{"formula": "Cu5Ga2Al", "sg": "I4/mmm", "xc": "r2SCAN meta-GGA", "bare intraband plasma frequency ħω_p [eV]": 8.24, "smallest principal value of unscreened ħω_p [eV]": 8.02, "ħω of the lowest plasmon [eV]": 16.23, "−ε′/ε″ (633 nm)": 0.61, "solar absorptance α_s (opaque) [%]": 26, "luminous transmittance of a 10 nm thick film [%]": 22}
{"formula": "ordered Zr0.5Ti0.5Ni", "sg": "P21/m, monoclinic", "xc": "r2SCAN meta-GGA", "bare intraband plasma frequency ħω_p [eV]": 3.07, "smallest principal value of unscreened ħω_p [eV]": 2.85, "ħω of the lowest plasmon [eV]": 15.40, "solar absorptance α_s (opaque) [%]": 41, "luminous transmittance of a 10 nm thick film [%]": 20, "width of the photon-energy range with hyperbolic dispersion [eV]": 0.00}
{"formula": "strontium rhodium palladium silicide SrRhPdSi2", "sg": "I-4m2, tetragonal", "xc": "r2SCAN meta-GGA", "bare intraband plasma frequency ħω_p [eV]": 4.55, "smallest principal value of unscreened ħω_p [eV]": 4.38, "ħω of the lowest plasmon [eV]": 15.41, "−ε′/ε″ (633 nm)": 0.44, "solar absorptance α_s (opaque) [%]": 41, "luminous transmittance of a 10 nm thick film [%]": 43}
{"formula": "MgZrZnGa", "sg": "Pmmm", "xc": "r2SCAN meta-GGA", "bare intraband plasma frequency ħω_p [eV]": 4.72, "smallest principal value of unscreened ħω_p [eV]": 4.16, "ħω of the lowest plasmon [eV]": 14.79, "solar absorptance α_s (opaque) [%]": 47, "luminous transmittance of a 10 nm thick film [%]": 26, "width of the photon-energy range with hyperbolic dispersion [eV]": 0.00}
{"formula": "Sc2HfZr6", "sg": "C2/m", "xc": "r2SCAN meta-GGA", "bare intraband plasma frequency ħω_p [eV]": 2.94, "smallest principal value of unscreened ħω_p [eV]": 2.43, "ħω of the lowest plasmon [eV]": 7.41, "−ε′/ε″ (633 nm)": 0.10, "solar absorptance α_s (opaque) [%]": 38, "luminous transmittance of a 10 nm thick film [%]": 20}
{"formula": "intermetallic NiCu2Al4", "sg": "I4/mmm, tetragonal", "xc": "r2SCAN meta-GGA", "bare intraband plasma frequency ħω_p [eV]": 6.59, "smallest principal value of unscreened ħω_p [eV]": 6.51, "ħω of the lowest plasmon [eV]": 16.49, "solar absorptance α_s (opaque) [%]": 36, "luminous transmittance of a 10 nm thick film [%]": 14, "width of the photon-energy range with hyperbolic dispersion [eV]": 0.00}
{"formula": "MnFe2Ru", "sg": "I4/mmm", "xc": "r2SCAN meta-GGA", "bare intraband plasma frequency ħω_p [eV]": 4.47, "smallest principal value of unscreened ħω_p [eV]": 4.29, "ħω of the lowest plasmon [eV]": 22.85, "solar absorptance α_s (opaque) [%]": 38, "luminous transmittance of a 10 nm thick film [%]": 11, "width of the photon-energy range with hyperbolic dispersion [eV]": 0.00}
{"formula": "intermetallic BaIn4", "sg": "C2/m, monoclinic", "xc": "r2SCAN meta-GGA", "bare intraband plasma frequency ħω_p [eV]": 3.64, "smallest principal value of unscreened ħω_p [eV]": 2.66, "ħω of the lowest plasmon [eV]": 10.66, "−ε′/ε″ (633 nm)": 0.14, "solar absorptance α_s (opaque) [%]": 35, "luminous transmittance of a 10 nm thick film [%]": 17}
{"formula": "LaNb2N3", "sg": "Immm", "xc": "r2SCAN meta-GGA", "bare intraband plasma frequency ħω_p [eV]": 4.37, "smallest principal value of unscreened ħω_p [eV]": 3.32, "ħω of the lowest plasmon [eV]": 14.01, "solar absorptance α_s (opaque) [%]": 48, "luminous transmittance of a 10 nm thick film [%]": 30, "width of the photon-energy range with hyperbolic dispersion [eV]": 0.00}
{"formula": "intermetallic Au3Ga2Sn", "sg": "Pmma, orthorhombic", "xc": "r2SCAN meta-GGA", "bare intraband plasma frequency ħω_p [eV]": 6.02, "smallest principal value of unscreened ħω_p [eV]": 4.74, "ħω of the lowest plasmon [eV]": 12.30, "−ε′/ε″ (633 nm)": 0.60, "solar absorptance α_s (opaque) [%]": 25, "luminous transmittance of a 10 nm thick film [%]": 19}
{"formula": "nickel rhodium selenide Ni3RhSe4", "sg": "P-43m, cubic", "xc": "r2SCAN meta-GGA", "bare intraband plasma frequency ħω_p [eV]": 2.60, "ħω of the lowest plasmon [eV]": 3.44, "extent of the optically clear region above the plasmon energy [eV]": 0.00, "−ε′/ε″ (633 nm)": 0.51, "solar absorptance α_s (opaque) [%]": 41, "luminous transmittance of a 10 nm thick film [%]": 38}
{"formula": "intermetallic CoAl3", "sg": "C2/m, monoclinic", "xc": "r2SCAN meta-GGA", "bare intraband plasma frequency ħω_p [eV]": 3.23, "smallest principal value of unscreened ħω_p [eV]": 1.91, "ħω of the lowest plasmon [eV]": 17.77, "solar absorptance α_s (opaque) [%]": 50, "luminous transmittance of a 10 nm thick film [%]": 20, "width of the photon-energy range with hyperbolic dispersion [eV]": 0.00}